optB88-vdW predicts that AuNb7 in P4/mmm (external pressure of 8 GPa) has a volume per atom of 17 Å3/atom.